Calculations on Mo2WSe6 in No. 187 with DFT-r2SCAN yield a hole conductivity effective mass (directional harmonic mean) of 1.155 m0.